First-principles data

TaI4 on N-terminated ε-TaN(10-11) by detailed balance with unit sticking on RPBE//rev-vdW-DF2 (remark: the same calculation in rev-vdW-DF2 missed its lab check on binding energies; some starts fell apart, so it may be short-lived) → lg(k_des/s⁻¹) at T = 200 °C -16.8, lg(k_des/s⁻¹) at T = 300 °C -10.7, lg(k_des/s⁻¹) at T = 400 °C -6.5
MoOBr3/Mo(110) adsorption system by detailed balance with unit sticking on RPBE//rev-vdW-DF2 (remark: the same calculation in rev-vdW-DF2 missed its lab check on binding energies) → lg(k_des/s⁻¹) at T = 200 °C -19.5, lg(k_des/s⁻¹) at T = 300 °C -12.8, lg(k_des/s⁻¹) at T = 400 °C -8.1
cyclo[CH2CH2CH2CH2CHCH] surface species on platinum (111) by detailed balance with unit sticking on optB88-vdW//rev-vdW-DF2 (remark: the same calculation in rev-vdW-DF2 missed its lab check on binding energies) → lg(k_des/s⁻¹) at T = 200 °C 1.8, lg(k_des/s⁻¹) at T = 300 °C 4.5, lg(k_des/s⁻¹) at T = 400 °C 6.3
HCN/Ru(0001) adsorption system by detailed balance with unit sticking on optB88-vdW//rev-vdW-DF2 (remark: the same calculation in rev-vdW-DF2 missed its lab check on binding energies) → lg(k_des/s⁻¹) at T = 200 °C -2.7, lg(k_des/s⁻¹) at T = 300 °C 0.7, lg(k_des/s⁻¹) at T = 400 °C 3.1
Al/Co-terminated CoAl(110) with adsorbed AlCl2I by detailed balance with unit sticking on rev-vdW-DF2 (remark: this method missed its lab check on binding energies; a pose with a barely broken bond is lower; some starts fell apart, so it may be short-lived) → lg(k_des/s⁻¹) at T = 200 °C -8.5, lg(k_des/s⁻¹) at T = 300 °C -4.2, lg(k_des/s⁻¹) at T = 400 °C -1.1
CH3F/β-Mo2N(001) (mixed Mo/N termination) by detailed balance with unit sticking on optB88-vdW//rev-vdW-DF2 (remark: the same calculation in rev-vdW-DF2 missed its lab check on binding energies) → lg(k_des/s⁻¹) at T = 200 °C 9.9, lg(k_des/s⁻¹) at T = 300 °C 10.7, lg(k_des/s⁻¹) at T = 400 °C 11.3
Al/Rh-terminated RhAl(110) with adsorbed CH3CH2CH2CH3 by detailed balance with unit sticking on optB88-vdW//rev-vdW-DF2 (remark: the same calculation in rev-vdW-DF2 missed its lab check on binding energies) → lg(k_des/s⁻¹) at T = 200 °C 10.1, lg(k_des/s⁻¹) at T = 300 °C 11.0, lg(k_des/s⁻¹) at T = 400 °C 11.7
Ni(EtCp)2 adsorbed on Ni/Si-terminated NiSi(111) by detailed balance with unit sticking on r2SCAN+rVV10//rev-vdW-DF2 (remark: the same calculation in rev-vdW-DF2 missed its lab check on binding energies) → lg(k_des/s⁻¹) at T = 200 °C -0.4, lg(k_des/s⁻¹) at T = 300 °C 3.2, lg(k_des/s⁻¹) at T = 400 °C 5.8
IrI3 adsorbed on Si-terminated IrSi(011) (axes b < a < c) by detailed balance with unit sticking on RPBE//rev-vdW-DF2 (remark: the same calculation in rev-vdW-DF2 missed its lab check on binding energies) → lg(k_des/s⁻¹) at T = 200 °C -17.9, lg(k_des/s⁻¹) at T = 300 °C -11.5, lg(k_des/s⁻¹) at T = 400 °C -7.1
c-[CH2CH2CH2CH2CHCH] adsorbed on Al3Ti(110) with Al termination by detailed balance with unit sticking on optB88-vdW//rev-vdW-DF2 (remark: the same calculation in rev-vdW-DF2 missed its lab check on binding energies) → lg(k_des/s⁻¹) at T = 200 °C 9.8, lg(k_des/s⁻¹) at T = 300 °C 10.8, lg(k_des/s⁻¹) at T = 400 °C 11.5
SiI2 adsorbed on Si-terminated TiSi(210) (axes b < c < a) by detailed balance with unit sticking on rev-vdW-DF2 (remark: this method missed its lab check on binding energies; a bond is so stretched that an adsorbate may be little more than its pieces) → lg(k_des/s⁻¹) at T = 200 °C -14.1, lg(k_des/s⁻¹) at T = 300 °C -8.7, lg(k_des/s⁻¹) at T = 400 °C -4.9
Al(CH3)2Cl adsorbed on the Al-terminated RuAl(100) surface by detailed balance with unit sticking on optB88-vdW//rev-vdW-DF2 (remark: the same calculation in rev-vdW-DF2 missed its lab check on binding energies) → lg(k_des/s⁻¹) at T = 200 °C 0.3, lg(k_des/s⁻¹) at T = 300 °C 3.4, lg(k_des/s⁻¹) at T = 400 °C 5.6
SiF2 adsorbed on CsCl-type RuSi(110) with Ru/Si termination by detailed balance with unit sticking on r2SCAN+rVV10//rev-vdW-DF2 (remark: the same calculation in rev-vdW-DF2 missed its lab check on binding energies) → lg(k_des/s⁻¹) at T = 200 °C -11.3, lg(k_des/s⁻¹) at T = 300 °C -6.5, lg(k_des/s⁻¹) at T = 400 °C -3.1
C2H6 adsorbed on the Al-terminated θ-CuAl2(001) surface by detailed balance with unit sticking on optB88-vdW//rev-vdW-DF2 (remark: the same calculation in rev-vdW-DF2 missed its lab check on binding energies) → lg(k_des/s⁻¹) at T = 200 °C 11.3, lg(k_des/s⁻¹) at T = 300 °C 11.6, lg(k_des/s⁻¹) at T = 400 °C 11.8
C2H4 adsorbed on Ni-terminated δ-Ni2Si(100) (axes b < a < c) by detailed balance with unit sticking on optB88-vdW//rev-vdW-DF2 (remark: the same calculation in rev-vdW-DF2 missed its lab check on binding energies) → lg(k_des/s⁻¹) at T = 200 °C 2.7, lg(k_des/s⁻¹) at T = 300 °C 4.9, lg(k_des/s⁻¹) at T = 400 °C 6.5
SiO adsorbed on the Si-terminated TaSi2(10-12) surface by detailed balance with unit sticking on RPBE//rev-vdW-DF2 (remark: the same calculation in rev-vdW-DF2 missed its lab check on binding energies) → lg(k_des/s⁻¹) at T = 200 °C -4.5, lg(k_des/s⁻¹) at T = 300 °C -0.9, lg(k_des/s⁻¹) at T = 400 °C 1.7